{"formula": "wurtzite aluminum nitride", "sg": "P6_3mc", "case": "Si–Ti complex (Si_Al–Ti_Al), charge state -1, C1 symmetry", "xc": "RPBE at r2SCAN's lattice", "defect bond length d_Si-N (shortest) [Å]": 1.689}
{"formula": "NH2/H-terminated Si(100)-(2×1) (one of each per dimer, all NH2 on the same side of the dimer row)", "case": "surface Si atom (bonded to N and Si, and to 2 O of the adsorbate; 0.9 Å below the adsorbate-free surface's top heavy atom) beside reacted RuO4 (split into ORu (on Si) and 3 × O (on Si)), adsorption density 0.85 nm⁻²", "xc": "r2SCAN+rVV10", "remark": "other products may be lower", "Si–N bond length [Å]": 1.71, "bond length d(Si-Si) [Å]": 2.37, "smallest r(Si–O) to the adsorbed species [Å]": 1.63, "d_max(Si–O_ads) [Å]": 1.65}
{"formula": "c-boron nitride", "case": "S–Si complex (S_N–Si_B), q = 0, point group Cs", "xc": "r²SCAN", "remark": "may depend on the cell's size and k-points", "defect bond length d_Si-N (shortest) [Å]": 1.646, "net spin magnetic moment [μ_B]": 0}